## Pb2UTeO8 (space group P21/c, no. 14), neutral O-site vacancy (site 1 of 4), supercell size: 24 atoms
HSE06 results
largest shift of a host atom: 0.334 Å

## SnLa6O12 (space group R-3, no. 148), neutral native O interstitial, supercell size: 38 atoms
PBEsol results
largest shift of a host atom: 0.232 Å

## ordered Ga0.4Al0.6 (space group R-3m, no. 166), neutral native Al interstitial, supercell size: 65 atoms
PBEsol results
remark: doubtful: a label or description may not fit the structure that was computed
largest shift of a host atom: 2.548 Å

## Y6AsSe5 (space group C2/m, no. 12), neutral O at an interstitial site, supercell size: 36 atoms
r2SCAN results
largest shift of a host atom: 0.346 Å

## GaIn2N3 (space group Cc, no. 9), neutral Li at an interstitial site, supercell size: 36 atoms
r2SCAN results
largest shift of a host atom: 0.185 Å

## Ga6N5P (space group R3, no. 146), neutral Ga-site vacancy (site 1 of 4), supercell size: 24 atoms
r2SCAN results
largest shift of a host atom: 1.954 Å

## MnNi14Sn (space group P4/mmm), neutral O interstitial, 32-atom cell
PBEsol results
largest shift of a host atom: 0.268 Å

## H2CuSeO5 (space group P-1), neutral F interstitial, 36-atom cell
PBEsol results
largest shift of a host atom: 0.973 Å

## Sn2Ti2ZrS10 (space group P3m1, no. 156), neutral O at an interstitial site, supercell size: 45 atoms
r²SCAN+D3(BJ) results
largest shift of a host atom: 0.889 Å

## Sc2BiTe (space group R3m), neutral C interstitial, 28-atom cell
r2SCAN results
largest shift of a host atom: 0.564 Å

## AuKC2 (space group P4/mmm, no. 123), neutral native Au interstitial, supercell size: 32 atoms
PBEsol results
largest shift of a host atom: 1.075 Å

## In3Au2PtY3 (space group P31m, no. 157), neutral H at an interstitial site, supercell size: 27 atoms
r2SCAN results
largest shift of a host atom: 0.054 Å

## SnZn5Ca6 (space group Immm, no. 71), neutral C at an interstitial site, supercell size: 24 atoms
r2SCAN results
largest shift of a host atom: 0.137 Å

## Ni3Pd2Ru3Ge8 (space group Pm, no. 6), neutral native Ru interstitial, supercell size: 32 atoms
r2SCAN results
largest shift of a host atom: 0.383 Å

## IrY6O12 (space group R-3, no. 148), neutral native O interstitial, supercell size: 38 atoms
HSE06 results
largest shift of a host atom: 0.305 Å

## BaPt2P2 (space group I4/mmm), neutral P interstitial, 25-atom cell
r2SCAN results
largest shift of a host atom: 0.595 Å